Calculated properties

zinc-blende Si0.5Ge0.5, (110) facet, 3.9 Å thick hydrogen-passivated film; HSE06@PBE; electron affinity 2.5 eV
15R-ZnS, (11-20) facet, 7.7 Å thick film; DFT (PBE); electron affinity 3.6 eV; vs lab value: ZnS (zincblende, F-43m): electron affinity = 3.9 eV